formula & case & theory & remark & result \\
\hline
MeOH adsorbed on amorphous SiO2 with 4.1 F per nm² & molecularly adsorbed at 0.69 per nm² & ωB97M-V//r²SCAN+rVV10 & not checked against measurements; one small patch, and a learned potential made the glass; the surface is metastable, as it has a lower form & adsorption energy (negative if bound) -0.50 eV \\
adsorbed NH$_3$ on amorphous HfO$_2$ at an OH coverage of 6.7 groups per nm² & molecularly adsorbed at 0.84 per nm² & rev-vdW-DF2//r²SCAN+rVV10 & not checked against measurements; one small patch, and a learned potential made the glass & adsorption energy (negative if bound) -0.93 eV \\
HfBr4 adsorbed on Si(100)-(2×1), with one Cl on each dimer atom & coverage 0.85 per nm², intact & rev-vdW-DF2//r²SCAN+rVV10 & not checked against measurements; at best metastable, as a reacted form is lower in r2SCAN+rVV10 & adsorption energy (negative if bound) -0.33 eV \\
Si$_2$H$_6$ precursor or reactant on a fluorinated α-Al$_2$O$_3$(0001) surface with 15.3 bridging fluorine atoms per nm² & molecularly adsorbed at 0.73 per nm² & r²SCAN+rVV10 & not checked against measurements & adsorption energy (negative if bound) -0.21 eV \\
adsorbed HI on Ru(0001) with preadsorbed Cl at 7.9 atoms/nm² & 1.02 nm² surface supercell & rev-vdW-DF2 & this method missed its lab check on clean surfaces; an adsorbed state may be short-lived & adsorption energy E$_{ads}$ (negative = bound) -0.19 eV \\